First-principles data

the reaction Rh(EtCp)(chd)* → Rh(cyclo[C(CHCH3)CHCHCHCH])(chd)* + H* on Rh(211) precovered with 1.1 (EtCp) per nm², 1.78 nm² cell, chd: 1,3-cyclohexadiene / r²SCAN+rVV10//rev-vdW-DF2 (remark: the same calculation in rev-vdW-DF2 missed its lab check on clean surfaces' barriers; an adsorbate's ring lies on the surface, and has nearly left its metal; DFT didn't follow the whole path; the slab's lower magnetic state isn't used) / ETS − EIS, with the adsorbed reactant as initial state 0.66 eV
rutile stannic oxide, defect pair of an In-for-Sn substitution and a Ga-for-Sn substitution (InSn–GaSn), charge -1, spin 1/2, about Cs symmetry, nucleus: Sn with 6 O at 2.01 to 2.16 Å, 2.16 Å from the atom with the most spin / PBEsol on HSE06 geometries / ∫(ρ↑ − ρ↓) dV over the atom's Voronoi cell -0.006 electrons
β-Si3N4(0001) functionalized with NH2 at 6.0/nm² and NH at 6.0/nm², band of the rock of CH3 bonded to Si (the 2nd highest in wavenumber of 3 such; one mode per cell) at the reacting site after the step N-H* + SiMe3Cl → N-SiMe2Cl* + CH4, simulation cell of 1.5 nm² / HSE06-D3(BJ) (remark: not checked against measurements; the product may have lower forms) / surface-normal component of the infrared intensity per cell 2.6 km/mol
O vacancy filled by one H in amorphous In-Al-Zn oxide, In:Al:Zn atomic ratio 3:1:2, averaged over sites, EF = CBM, ½O2 and ½H2 references / HSE (remark: a learned potential made the glass; not checked against measurements; some of its traps are shallow in r2SCAN, and may ionise in a larger cell; at some sites another trap is over 1 eV lower) / energy of formation for charge state -1 4.42 eV